Formula & Space group & Case & Theory & Result \\
\hline
PdAgF$_{4}$ & C2/m & - & r2SCAN meta-GGA & compression modulus 71 GPa \\
B2 CoFe & - & - & PBEsol+DMFT & highest long-lived on-site d-electron moment in the paramagnetic (PM) phase 2.318 Bohr magnetons; largest equal-time local magnetic moment of any d shell 2.618 Bohr magnetons \\
CoAg$_{6}$Al & P4/mmm & +2.25% biaxial strain in the (001) plane, other dimensions held & MACE-MPA-0 (machine-learned potential) & total energy per atom referenced to zero strain 9.451 meV/atom; average in-plane normal stress (+ tensile, − compressive) 3.753 GPa \\
LuFeC$_{2}$ & P4/nmm & - & r2SCAN+rVV10 & net spin moment 0.45 μB/atom \\
SiSn & P63mc & - & r2SCAN meta-GGA & compression modulus 64 GPa \\
Zr4FeNi & I422 & - & HSE06 hybrid DFT & elastic constant C$_{33}$ 201.8 GPa; elastic constant C$_{44}$ 36.44 GPa; isotropic Poisson ratio (VRH) 0.422 \\
Sr$_{3}$Ag$_{2}$Zn$_{2}$Sb$_{4}$ & P$\bar{3}$m1 & - & DFT (PBEsol) & V/N 27.2 Å³/atom \\
Ta$_{2}$Sn$_{3}$Se$_{10}$ & P$\bar{3}$m1 & - & rev-vdW-DF2 & V/N 24.5 Å³/atom \\
Hf$_{2}$NbB$_{6}$ & P6/mmm & - & r2SCAN-L & formation enthalpy -0.90 eV per atom \\
PdGaCl$_{6}$ & P$\bar{1}$ & - & r2SCAN meta-GGA & formation enthalpy -0.78 eV per atom \\
MnFe$_{3}$Co & I4mm & - & TASK & net spin moment 2.60 μB/atom \\
KAg$_{2}$PCl$_{6}$ & R3 & +3% biaxial strain in the (0001) plane & HSE06 hybrid DFT & length of lattice vector a 7.552 Å; c-axis lattice parameter 19.64 Å; theoretical density 2.561 g/cm^3; ⟨d$_{NN}$⟩ 2.417 Å; d$_{min}$(Ag–first shell) 2.510 Å; maximum first-shell bond length around silver 3.386 Å \\